formula  symmetry  theory  remark  formation enthalpy [eV per atom]
tetragonal Ta2WMo3  P4/mmm  r2SCAN  -  -0.16
Sr5Se4Te  I4/m  PBEsol  -  -2.00
Cd5Se4Te  R3m  r2SCAN  -  -0.71
tetragonal SrAu2As2  I4/mmm  PBEsol  -  -0.48
tetragonal Rb2MgSiSe4  I-42m  r2SCAN  -  -1.21
W2Re  Cmmm  HSE06  -  0.03
rhombohedral NiPtBr6  R-3  r2SCAN  not the ground state  -0.51
cubic CeSn3O8  Pm-3m  MACE-MPA-0 (machine-learned potential)  -  -2.03
orthorhombic SnSi9  Imm2  WC  doubtful: it includes the strain energy of another functional's geometry  0.05
rhombohedral Mg2LaNbO6  R3  WC  doubtful: it includes the strain energy of another functional's geometry  -3.02
monoclinic Ca2ScWO6  C2/m  r2SCAN  -  -3.11
hexagonal Lu4SnC2Sb  P-6m2  r2SCAN  -  -0.82